First-principles data

AlBr$_2$ adsorbed on the Al-terminated Al$_3$Ta(110) surface / rev-vdW-DF2 / shortest bond from adsorbate Al to surface Ta 2.61 Å / shortest bond from adsorbate Al to surface Al 2.92 Å / shortest bond from adsorbate Br to surface Al 2.85 Å / Al-Br bond length within the adsorbate 2.38 Å